Simulation summary

crystal; method; remark; energy barrier for migration along [1-210] of the pair formed by S on a Ru site and a Ru vacancy [eV]; energy barrier for migration along [10-1-2] of the pair formed by S on a Ru site and a Ru vacancy [eV]; activation energy for migration of the S interstitial or interstitialcy along [1-210] [eV]; activation energy for migration of the S interstitial or interstitialcy along [10-1-2] [eV]
S diffusion along the (10-11)[1-210] symmetric tilt grain boundary in hcp Ru; RPBE; the same calculation in r2SCAN missed its lab check; 1.86; 2.51; 1.04; 2.47